DFT results

Task: estimate the r2SCAN+rVV10 result for the (010) surface of CuHg2Te3 (Imm2).
Answer: E_vac − EF 5.4 eV

Task: estimate the r2SCAN+rVV10 result for Ag₂Ba₂Te₃ (R3̄m).
Answer: mean atomic volume 34 Å3/atom

Q: What does DFT (r2SCAN) give for CaC₂O₄ (Pmna)?
A: The magnetic moment is 0.0 μ_B/atom.

Q: What does DFT (PBEsol) give for the Ga₄CdCu₁₅ (115) surface (P4/mmm)?
A: The specific surface energy is 1.3 J m-2.

Task: estimate the r2SCAN+rVV10 result for the CsCl-type RuHf (210) surface.
Answer: E_vac − EF 3.9 eV

Task: estimate the hybrid DFT (HSE06) result for Sn₂Ga₁₀O₁₉ (Cmc2₁).
Answer: magnetic moment 0.0 μ_B/atom

Q: What does DFT (r2SCAN) give for AlPdDy (Pnma)?
A: The ρ is 8.35 g/cc, the energy relative to the most stable decomposition products is -50 meV per atom and the electronic DOS g(EF) is 0.42 per eV per atom.

Task: estimate the DFT (r2SCAN) result for Ni₄Y₃As₄ (Immm).
Answer: bulk modulus K 125 GPa

Task: estimate the hybrid DFT (HSE06) result for Cu2CdSnTe4 (I-42m).
Answer: calculated Eg 0.7 eV

Q: What does HSE06 with spin-orbit coupling where it matters, at 300 K give for ZnCd₄S₅ (Cmc2₁) (carriers: holes)?
A: The m*_DOS,h (HSE06) is 1.33 m_e.

Q: What does DFT (r2SCAN) give for Ta2Nb5Mo4 (C2/m)?
A: The magnetic moment is 0.0 μ_B/atom.

Task: estimate the DFT (r2SCAN) result for RuO₃ (P6₃22).
Answer: magnetic moment 0.0 μ_B/atom

Task: estimate the r2SCAN+rVV10 result for CrTiTe4 (C2/m).
Answer: E_exfol 21.23 meV Å⁻²

Task: estimate the DFT (r2SCAN) result for TmPd6Si4 (P-6m2) (remark: 4f moments left out).
Answer: magnetic moment 0.0 μ_B/atom

Q: What does hybrid DFT (HSE06) give for Sr₂Si₅N₈ (Pmn2₁)?
A: The smallest HSE06 direct gap between the first and second conduction bands near the band edge (up to 5 eV) is 0.03 eV.

Q: What does DFT (r2SCAN) give for Ti8C3N2 (R-3m)?
A: The mean atomic volume is 12 Å3/atom.